- IrRh6Ni5 (space group Cmmm, no. 65): r2SCAN nearest neighbours (Ni–Rh) 2.57 Å, nearest neighbours (Rh–Ir) 2.63 Å
- MgCoSn2V3P6O24 (space group P1, no. 1): r²SCAN+U nearest neighbours (P–O) 1.50 Å, nearest neighbours (V–O) 1.84 Å, nearest neighbours (Co–O) 2.00 Å, nearest neighbours (Mg–O) 2.02 Å, nearest neighbours (Sn–O) 2.13 Å
- CsYInSe3 (space group P21/m): r²SCAN+rVV10 nearest neighbours (In–Se) 2.62 Å, nearest neighbours (Y–Se) 2.80 Å, nearest neighbours (Cs–Se) 3.54 Å
- WLiKS4 (space group P21/m, no. 11): r²SCAN+rVV10 nearest neighbours (W–S) 2.18 Å, nearest neighbours (Li–S) 2.50 Å, nearest neighbours (K–S) 3.18 Å
- EuFr2F4 (space group I4/mmm, no. 139): r2SCAN nearest neighbours (Eu–F) 2.38 Å, nearest neighbours (Fr–F) 2.98 Å
- ZnTi4SbN2 (space group P-6m2, no. 187): r2SCAN nearest neighbours (Ti–N) 2.09 Å, nearest neighbours (Ti–Zn) 2.83 Å, nearest neighbours (Ti–Sb) 2.84 Å
- Li4Au2PbGe (space group P-4m2): r2SCAN nearest neighbours (Au–Ge) 2.65 Å, nearest neighbours (Li–Au) 2.65 Å, nearest neighbours (Li–Li) 2.66 Å, nearest neighbours (Li–Pb) 2.91 Å
- Zn2ZrCa (space group P4/mmm, no. 123): r2SCAN nearest neighbours (Zr–Zn) 2.86 Å, nearest neighbours (Ca–Zn) 3.17 Å
- Pd4BaSi2 (space group P42/mnm, no. 136): r2SCAN nearest neighbours (Pd–Si) 2.46 Å, nearest neighbours (Ba–Si) 3.14 Å
- ZnAuZr4 (space group P4/mmm, no. 123): r2SCAN nearest neighbours (Zr–Zn) 2.91 Å, nearest neighbours (Zr–Au) 2.99 Å
- ZnHf3C2 (space group P63/mmc, no. 194): r2SCAN nearest neighbours (Hf–C) 2.23 Å, nearest neighbours (Hf–Zn) 2.96 Å
- ordered CaSe0.75S0.25 (space group P2/c, no. 13): r²SCAN+rVV10 nearest neighbours (Ca–S) 2.88 Å, nearest neighbours (Ca–Se) 2.91 Å
- BeCaAsH (space group R-3m, no. 166): r2SCAN nearest neighbours (Be–H) 1.51 Å, nearest neighbours (Be–As) 2.33 Å, nearest neighbours (Ca–H) 2.36 Å, nearest neighbours (Ca–As) 2.88 Å
- CuLaCaTeS2 (space group Cmcm, no. 63): r²SCAN+rVV10 nearest neighbours (Cu–S) 2.31 Å, nearest neighbours (Cu–Te) 2.63 Å, nearest neighbours (La–S) 2.87 Å, nearest neighbours (Ca–S) 2.91 Å
- K2NiCr2Se6 (space group C2/m): r2SCAN nearest neighbours (Ni–Se) 2.43 Å, nearest neighbours (Cr–Se) 2.53 Å, nearest neighbours (K–Se) 3.25 Å
- V2O3F3 (space group Cm, no. 8): r²SCAN+U+rVV10 nearest neighbours (V–O) 1.65 Å, nearest neighbours (V–F) 1.89 Å
- PtSrBa2 (space group Pnna, no. 52): r2SCAN nearest neighbours (Sr–Pt) 3.04 Å, nearest neighbours (Ba–Pt) 3.10 Å
- Sn2V5Nb (space group P-4m2, no. 115): r2SCAN nearest neighbours (V–V) 2.50 Å, nearest neighbours (Nb–V) 2.54 Å, nearest neighbours (V–Sn) 2.79 Å
- Dy2SmNa3Se6 (space group C2/m, no. 12): r²SCAN+rVV10 nearest neighbours (Dy–Se) 2.86 Å, nearest neighbours (Sm–Se) 2.91 Å, nearest neighbours (Na–Se) 2.97 Å
- CuN2F2 (space group C2/m): r²SCAN+rVV10 nearest neighbours (N–N) 1.09 Å, nearest neighbours (Cu–F) 1.92 Å
- ScCoLa2O6 (space group Fm-3m, no. 225): r²SCAN+U nearest neighbours (Co–O) 1.88 Å, nearest neighbours (Sc–O) 2.02 Å, nearest neighbours (La–O) 2.76 Å
- PdAg2Cs3Cl9 (space group P-3m1, no. 164): r²SCAN+rVV10 nearest neighbours (Pd–Cl) 2.41 Å, nearest neighbours (Ag–Cl) 2.57 Å, nearest neighbours (Cs–Cl) 3.53 Å
- Tl2YNpCl8 (space group P2/m): r²SCAN+rVV10 nearest neighbours (Y–Cl) 2.58 Å, nearest neighbours (Np–Cl) 2.69 Å, nearest neighbours (Tl–Cl) 3.12 Å
- CoLa2Se (space group Cmcm, no. 63): r²SCAN+rVV10 nearest neighbours (Co–Co) 2.31 Å, nearest neighbours (La–Co) 2.96 Å, nearest neighbours (La–Se) 2.99 Å
- Pd3Nb (space group P63/mmc, no. 194): r2SCAN nearest neighbours (Pd–Pd) 2.73 Å, nearest neighbours (Nb–Pd) 2.76 Å
- CoPuSb (space group F-43m, no. 216): r2SCAN nearest neighbours (Co–Sb) 2.77 Å, nearest neighbours (Pu–Co) 2.77 Å
- AuRuTa2 (space group I4/mmm, no. 139): r2SCAN nearest neighbours (Ta–Au) 2.84 Å, nearest neighbours (Ta–Ru) 2.84 Å
- NiPrGe2 (space group Cmcm, no. 63): r2SCAN nearest neighbours (Ni–Ge) 2.34 Å, nearest neighbours (Pr–Ge) 3.18 Å
- KSrVCl6 (space group P-31c): r²SCAN+U+rVV10 nearest neighbours (V–Cl) 2.40 Å, nearest neighbours (Sr–Cl) 2.88 Å, nearest neighbours (K–Cl) 3.07 Å
- Cu2KCs2F7 (space group I4/mmm, no. 139): r²SCAN+U nearest neighbours (Cu–F) 1.89 Å, nearest neighbours (K–F) 2.83 Å, nearest neighbours (Cs–F) 2.98 Å
- AuSbTe2 (space group R-3m, no. 166): r²SCAN+rVV10 nearest neighbours (Au–Te) 2.92 Å, nearest neighbours (Sb–Te) 3.08 Å
- Tl3PaPo4 (space group Cmmm, no. 65): r²SCAN+rVV10 nearest neighbours (Pa–Po) 3.02 Å, nearest neighbours (Tl–Po) 3.36 Å